Calculated properties

the Langmuir–Hinshelwood step acac(a) + CH₃OH(a) → Hacac(a) + CH₃O(a) over Rh(211) (Hacac: acetylacetone (enol), acac: acetylacetonate) was studied in rev-vdW-DF2, where its O-H distance in the transition state (breaking bond) equals 1.29 Å, its O-H distance in the transition state (forming bond) equals 1.15 Å, its magnitude of the transition state's imaginary frequency (rigid slab) equals 407 cm-1, its net Bader charge on the adsorbate in the transition state equals -0.69 e and its zero-point correction to the forward barrier equals -0.10 eV. the reaction SiF2CH3* → CH3* + SiF2* on Si-terminated PtSi(011) (axes b < a < c) was studied in RPBE//rev-vdW-DF2 (remark: not checked against measurements), where its reaction energy (each species adsorbed separately) equals -0.13 eV. Within RPBE//r2SCAN+rVV10, the reaction HfCl4 → HfCl3* + Cl* (dissociative adsorption) on bare W(110) surface (surface supercell of 1.13 nm²) (remark: r2SCAN+rVV10 missed its lab check on barriers; a lower path may exist) is found to have an activation barrier (from the adsorbed state) of 0.38 eV, a transition-state energy (relative to the separated reactants) of -0.75 eV, a reverse barrier of -0.09 eV and an overall barrier (largest rise from any state to a later one) of 0.46 eV. Trimethylgallium adsorbed on a full inhibitor layer of (dimethylamino)trimethylsilane (bound by SiMe3(NMe2) → SiC5H14N* + ½ H2; 2.0 per nm²), less one molecule per cell, on bare Mo(110) (1.54 nm² cell) was studied in rev-vdW-DF2//r2SCAN+rVV10 (remark: not checked against measurements), where its molecular adsorption energy (negative if bound) equals -1.66 eV. Within ωB97M-V/SMD//B3LYP-D4 with 12 explicit outer waters and a learned potential's vibrations, the aqueous conversion of [Ni(NO3)(OH)(H2O)4] (octahedral, triplet, ligand bound by 1 O) to [Ni(NO3)(OH)(H2O)3] (octahedral, triplet, ligand bound by 2 O) (balanced by liquid water; ligand, in any protonation state: nitrate) (remark: not checked against measurements; unsure by about 10 kJ/mol) is found to have a standard Gibbs energy change at 25 °C of 5.0 kJ/mol. Within RPBE//r2SCAN+rVV10, the removal of one surface atom as GeCl2(g) on Ge(100) slab with HCl uptake of 6.3 molecules per square nanometre, built from the bare p(2×2) surface with buckled dimers (cell area 1.28 nm²) (remark: not checked against measurements; a rebuilt layer, which a real surface needn't reach; an upper bound) is found to have a removal energy (at the easiest site found, with any ligands taken from the surface) of -0.01 eV. An O atom (bonded to 1 In and 2 Ga at 1.88 to 2.08 Å) in am-InGaZnO₄ (defect-free, melt-quenched sample 3) was studied in r2SCAN (remark: such values missed their lab check; a learned potential made the glass), where its quadrupole coupling C_Q of ¹⁷O equals 3.03 MHz and its field-gradient asymmetry η equals 0.55. CpH* on IrAl(110) (Al/Ir termination) was studied in rev-vdW-DF2 (remark: this method missed its lab check on binding energies), where its harmonic free energy of adsorption at 10 Pa (200 °C) equals -0.65 eV, its harmonic free energy of adsorption at 10 Pa (300 °C) equals -0.36 eV and its harmonic free energy of adsorption at 10 Pa (400 °C) equals -0.07 eV. Within harmonic transition-state theory on rev-vdW-DF2, H transfer from adsorbed (CH₃)₃CN to the Mo/Si-terminated tetragonal MoSi₂(110) surface to give CH₃C(CH₂)(CH₃)N* and H* (remark: this method missed its lab check on barriers) is found to have a log10 of the forward rate constant in s⁻¹ (200 °C) of 1.9, a log10 of the forward rate constant in s⁻¹ (300 °C) of 3.7, a log10 of the forward rate constant in s⁻¹ (400 °C) of 5.0 and a log10 of the backward rate constant in s⁻¹ (300 °C, per site at unit coverages) of 7.0. a regular Ga-O bond near the interface of amorphous HfO2 on amorphous InGaZnO4 (1.4 Å into the amorphous InGaZnO4 from interface 2, total charge 0, reaction: among the atoms of Ga-O + H2, a step that breaks Ga-O and H-H and forms Ga-O, In-H, Zn-O and O-H) was studied in r2SCAN (remark: one path at one site in one model; a more direct path may be much lower; not checked against measurements), where its forward barrier equals 0.87 eV and its reverse barrier equals 0.98 eV. Within HISS + transition-state theory with r2SCAN prefactors, interstitial H in amorphous In-Zn oxide (In:Zn = 5:1) (174-atom sample no. 3) (remark: a learned potential made the glass; the activation energy is too high, to judge by measurements; corrected for the glass's own relaxation) is found to have an activation energy of the defect's diffusivity (charge +1, 100 to 400 °C) of 1.14 eV and a log10 of the diffusivity's Arrhenius prefactor in cm²/s (charge +1, 100 to 400 °C) of -1.3. Within PBEsol on HSE06 geometries, a C dangling bond (backed by three Si) (charge 0; spin moment 1 μB; 1.1 Å into the 4H-SiC from the interface at the C face (000-1) of 4H-SiC; nearest its centre are C at 0.0 Å, Si at 1.8 Å and Si at 1.8 Å) in a stack of Al₂O₃ on (0001) 4H-SiC (remark: atoms' shifts narrowly missed their lab check; one small model of the interface) is found to have an initial-state C 1s binding-energy shift caused by the defect (mean over 4 atoms 3.1 Å from the defect's centre) of -0.01 eV, an initial-state Al 2p binding-energy shift caused by the defect (one atom 3.1 Å from the defect's centre) of -0.07 eV, an initial-state O 1s binding-energy shift caused by the defect (mean over 2 atoms 3.2 Å from the defect's centre) of -0.04 eV and an initial-state Si 2p binding-energy shift caused by the defect (one atom 3.4 Å from the defect's centre) of 0.01 eV. CH₃CH₂CH₃* on Si-terminated Mo₃Si(110) was studied in detailed balance with unit sticking on r2SCAN+rVV10//rev-vdW-DF2 (remark: the same calculation in rev-vdW-DF2 missed its lab check on binding energies), where its log10 of the desorption rate constant in s⁻¹ (200 °C) equals 11.4, its log10 of the desorption rate constant in s⁻¹ (300 °C) equals 12.0 and its log10 of the desorption rate constant in s⁻¹ (400 °C) equals 12.4. Within RPBE, a missing Si atom in NbSi₂ [P6₂22] (remark: the same calculation in r2SCAN missed its lab check on diffusion in compounds) is found to have a migration barrier (in the basal plane) of 0.47 eV, an activation energy of diffusion, formation plus migration (in the basal plane, stoichiometric crystal at 300 °C) of 2.68 eV, a migration barrier (along c) of 0.77 eV and an activation energy of diffusion, formation plus migration (along c, stoichiometric crystal at 300 °C) of 2.98 eV. the aqueous species Cu(C₃H₄N₂)(H₂O)₅²⁺ (octahedral, doublet, ligand bound by 1 ring N, protonated at ring N; ligand, in any protonation state: pyrazole) was studied in B3LYP-D4/C-PCM with no outer waters, where its highest harmonic wavenumber equals 3842 cm-1. The reaction C6H13S* → C6H13* + S* at a full inhibitor layer of hexanethiol (bound by HexSH → C6H13S* + ½ H2; 5.7 per nm²) on bare Ru(0001) (1.57 nm² cell) was studied in transition-state theory on optB88-vdW//r2SCAN+rVV10 (remark: r2SCAN+rVV10 missed its lab check on layers' densities and losses; the loss may only thin the layer; the product can fall back, so it assumes a further step that takes 1 s; the products may lie far above their lowest places), where its log10 of the net rate per site in s⁻¹, ignoring competing reactions (150 °C) equals -3.6, its log10 of the net rate per site in s⁻¹, ignoring competing reactions (250 °C) equals -2.9, its log10 of the net rate per site in s⁻¹, ignoring competing reactions (350 °C) equals -2.4 and its log10 of the net rate per site in s⁻¹, ignoring competing reactions (450 °C) equals -2.1. The reaction Ni* + 2 Cl* + H2O(g) → Ni vacancy + NiCl(OH)(g) + HCl(g) at a top Ni atom (originally bonded to 5 Cl) on NiCl₂ (101̄4) (cell area 1.44 nm²) was studied in rev-vdW-DF2//r2SCAN+rVV10 (remark: r2SCAN+rVV10 missed its lab check on which materials etch), where its overall reaction energy per atom removed equals 3.46 eV. A C atom (in C11H20O2; bonded to 3 H and C; one of 6 alike) of reacted 2,2,6,6-tetramethyl-3,5-heptanedione (enol) (turned into C12H23O2 (with CH3 from the slab, on Si)) on a-SiO₂ with CH₃ bonded to surface Si at 4.1 groups/nm² (at a coverage of 0.34/nm²) was studied in HSE06 ΔSCF on r2SCAN+rVV10 geometries (remark: not checked against measurements; one small patch, and a learned potential made the glass; other products may be lower), where its core-level C 1s binding-energy shift (relative to C bonded to 3 H and C in gaseous Hthd, 1.54 Å from its heavy neighbour) equals -1.09 eV. The band of the symmetric C-H stretch of CH3 bonded to Si (one mode per cell) at the reacting site after the step SiH3CH3(g) → SiH2CH3* + H* (at an adatom and the nearest rest atom (bare Si and bare Si)) on clean Si(111)-2×2 with adatoms (1.5 nm² cell) was studied in rev-vdW-DF2 (remark: not checked against measurements; the product may have lower forms), where its infrared intensity (per cell, field normal to the surface) equals 1.9 km/mol. the reaction SiH4* → SiH3* + H* on Si-terminated C54-TiSi2(111) precovered with 7.3 Cl per nm² (1.36 nm² cell) was studied in RPBE//rev-vdW-DF2 (remark: the layer has a lower arrangement that the search missed; the surface itself rearranges; counts from the reactant's rearranged layer; the top may be too high, as its layer is in a higher form than the reactant's; may include a further rebuilding of the surface; the clean surface's value is doubtful; it binds differently on the clean surface), where its energy of the transition state less that on the clean surface, both relative to the gas equals 0.97 eV. The reaction H2O → OH* + H* (dissociative adsorption) on bare Ir(111) surface (surface supercell of 1.02 nm²) was studied in transition-state theory on r2SCAN+rVV10 (remark: this method missed its lab check on barriers), where its log10 of the rate constant of crossing the barrier in s⁻¹ (from the adsorbed state, 300 °C) equals 5.7 and its log10 of the rate constant of crossing the barrier in s⁻¹ (from the adsorbed state, 400 °C) equals 6.6. the reaction Co(CO)3(NO)(g) + 2 SiH3CH3(g) → CoSi2(s) + HCN(g) + 4 CO(g) + 11/2 H2(g) was studied in optB88-vdW//rev-vdW-DF2 (remark: this method missed its lab check, putting depositions too far uphill), where its electronic reaction energy equals 3.44 eV, its reaction free energy with each gas at 1 bar (200 °C) equals -1.76 eV, its reaction free energy with each gas at 1 bar (300 °C) equals -2.67 eV and its reaction free energy with each gas at 1 bar (400 °C) equals -3.59 eV. a vacancy of Mo beside an adatom of H in free-standing monolayer 2H-MoS2 was studied in r2SCAN+rVV10 (remark: a lower bound, as the guest's own compounds aren't counted; not checked against measurements), where its formation energy when neutral (Mo-rich, with H from H2 gas) equals 6.80 eV and its formation energy when neutral (S-rich, with H from H2 gas) equals 4.02 eV. the reaction MoO2(NH)Br* → MoO2(NH)* + Br* on Mo/N-terminated β-Mo2N(001) was studied in r2SCAN+rVV10//rev-vdW-DF2 (remark: the same calculation in rev-vdW-DF2 missed its lab check; the program warned about an electronic state), where its activation barrier from the adsorbed reactant equals 0.07 eV.